Co6CuGa5 [#71] / r²SCAN / bulk elastic modulus 159 GPa
Ba3InSe4Br [I4/mcm] / r²SCAN+rVV10 / bulk elastic modulus 38 GPa
Nb2MnIn [#123] / r²SCAN / bulk elastic modulus 135 GPa
LiHoS2 [R-3m] / r²SCAN / bulk elastic modulus 53 GPa
Hf2GaGe3 [Amm2] / r²SCAN / bulk elastic modulus 122 GPa
MnPd5 [#189] / r²SCAN / bulk elastic modulus 168 GPa
Ca2MgRh4Ga3 [#115] / r²SCAN / bulk elastic modulus 105 GPa
Cr2Ni9Sn [#123] / r²SCAN / bulk elastic modulus 191 GPa